formula & symmetry & method & mean force constant of Au by PBEsol [N/m] \\
\hline
AuErPb & F$\bar{4}$3m, No. 216 & PBEsol, harmonic & 118 \\